Simulation summary

crystal, theory, remark, Schottky barrier height for electrons [eV], Schottky barrier height for holes [eV]
Fm-3m Pt(100) on I4/mmm Ba3In2O6(001), r²SCAN+rVV10 with HSE06 band edges, this method failed a lab check: a barrier's change between two metals on one substrate, 0.130, 1.99
"RuAl (100) contact to NaLuS2 (10-14), lattice match 2", r²SCAN+rVV10 with HSE06 band edges, this method failed a lab check: a barrier's change between two metals on one substrate, 1.08, 2.17
1L phosphorene/Pt (111), r²SCAN+rVV10 with HSE06 band edges, "the sheet didn't stay whole; this method failed a lab check: a barrier's change between two contacts, against spectra", 0.388, 1.13
MoSi2 (101) contact to AlF3 (0001), r²SCAN+rVV10 with HSE06 band edges, this method failed a lab check: a barrier's change between two metals on one substrate, 4.01, 6.73